DFT results

When Cu3ScAl2SiSe8 in P-4 is calculated with AM05 (remark: doubtful: it includes the strain energy of another functional's geometry), the mixing enthalpy with respect to P4̄ Cu₃Sc₃SiSe₈ and P4̄ Cu₃Al₃SiSe₈ is 5.184 meV atom⁻¹.